## Na3LiC4 (space group Pmm2)
MACE-MPA-0+D3(BJ) (machine-learned potential) results
remark: doubtful: the cell and its end members may not have kept one structure
formation energy referenced to the Immm phases of LiC and NaC: 40.71 meV per atom

## orthorhombic ordered Na$_{0.5}$Li$_{0.5}$C (space group Imm2)
optB88-vdW results
remark: doubtful: it includes the strain energy of another functional's geometry
formation energy referenced to the Immm phases of LiC and NaC: 62.58 meV per atom